DFT results

We ran transition-state theory on r2SCAN+rVV10 on one H2O molecule in amorphous GeS2 (at one cell's bottleneck, centred 1.6 Å from the nearest atom of the undisturbed glass, closest contact H to S 2.27 Å) (remark: not checked against measurements; a learned potential made the glass; may hold only below about 10^3 Pa; a lower path may be missing; uncertain by an order of magnitude or more; a real film may be far more permeable) and found that its log10 of that cell's dilute-gas permeability in mol/(m s Pa) at 25 °C is -16.3.
When one NO molecule in TiSi2O6 in non-crystalline form (at one cell's bottleneck, in a ring of 3 Ti, 3 Si and 6 O atoms, centred 2.16 Å from the nearest atom of the undisturbed glass, closest contact N to O 2.32 Å) is calculated with transition-state theory on r2SCAN+rVV10 (remark: not checked against measurements; a learned potential made the glass; the search can miss sites where the gas takes an electron or reacts; uncertain by an order of magnitude or more; a real film may be far more permeable), the log10 of that cell's dilute-gas permeability in mol/(m s Pa) at 200 °C is -23.5, the log10 of that cell's dilute-gas permeability in mol/(m s Pa) at 400 °C is -21.2 and the log10 of that cell's dilute-gas permeability in mol/(m s Pa) at 900 °C is -18.7.
We ran transition-state theory on r2SCAN+rVV10 on one He atom in amorphous GeSe2 (at one cell's bottleneck, centred 2.46 Å from the nearest atom of the undisturbed glass, closest contact He to Se 2.82 Å) (remark: not checked against measurements; a learned potential made the glass; uncertain by an order of magnitude or more; a real film may be far more permeable) and found that its log10 of that cell's dilute-gas permeability in mol/(m s Pa) at 25 °C is -17.4, its log10 of that cell's dilute-gas permeability in mol/(m s Pa) at 200 °C is -15.7 and its log10 of that cell's dilute-gas permeability in mol/(m s Pa) at 400 °C is -14.9.
When one Ne atom in La2Si2O7 in non-crystalline form (at one cell's bottleneck, in a ring of 3 La, 1 Si and 4 O atoms, centred 1.3 Å from the nearest atom of the undisturbed glass, closest contact Ne to O 2.42 Å) is calculated with transition-state theory on r2SCAN+rVV10 (remark: not checked against measurements; a learned potential made the glass; bonds of the glass change; uncertain by an order of magnitude or more; a real film may be far more permeable), the log10 of that cell's dilute-gas permeability in mol/(m s Pa) at 25 °C is -37.2, the log10 of that cell's dilute-gas permeability in mol/(m s Pa) at 200 °C is -28.5, the log10 of that cell's dilute-gas permeability in mol/(m s Pa) at 400 °C is -24.1 and the log10 of that cell's dilute-gas permeability in mol/(m s Pa) at 900 °C is -19.6.
When one triplet O2 molecule in HfO2 in non-crystalline form is calculated with transition-state theory on PBE0-D3(BJ) on r2SCAN+rVV10 geometries (remark: not checked against measurements; a learned potential made the glass; the search can miss sites where the gas takes an electron or reacts; for the intact gas, which may also react with the glass; may be too low, as a cell with no path isn't counted; uncertain by an order of magnitude or more; a real film may be far more permeable; in some cells the gas only turns or shifts at the saddle, or the gas is partly an ion, which semilocal DFT favours, or some of the gas's spin passes to the glass, or a lower path may be missing, or the top is approximate, as no saddle converged), the log10 permeability in mol/(m s Pa) at 25 °C (dilute-gas limit, median of 4 cells) is -87.0, the log10 permeability in mol/(m s Pa) at 200 °C (dilute-gas limit, median of 4 cells) is -60.7 and the log10 permeability in mol/(m s Pa) at 400 °C (dilute-gas limit, median of 4 cells) is -47.3.